GGA-PBE run on Li2PtPdZn4 (R-3m) finished: density of states N(E) averaged over approximately EF ± 0.2 eV = 0.296 states/eV per atom
GGA-PBE run on LuYO3 (#156) finished: cell volume per atom = 13.4 Å3/atom
r2SCAN meta-GGA run on In6N5P (#156), +0.8% equibiaxial strain in (0001) finished: density of states N(E) averaged over approximately EF ± 0.4 eV = 0.054 states/eV per atom, strain-induced change in total energy = 1.340 meV atom⁻¹, direction-averaged in-plane stress σip (positive for tension) = 1.693 GPa
GGA-PBEsol run on LuVHg (Fmm2), -3% biaxial strain in the (010) plane finished: total magnetic moment per atom = 0.00 Bohr magnetons per atom
GGA-PBEsol run on In2Al2N3As (#8), -1.2% strain applied along the [010] axis finished: cell volume per atom = 15.2 Å3/atom
GLLB-SC run on gallium phosphate (#82) finished: CBM effective mass = 0.62 mₑ
r2SCAN meta-GGA run on ZnInAl (#99) (remark: doubtful: it includes the strain energy of another functional's geometry) finished: E_f = 0.14 eV/atom
GGA-PBEsol run on Pt4Au3Ag2Sn3 (#164) finished: density of states N(E) averaged over approximately EF ± 0.4 eV = 0.404 states/eV per atom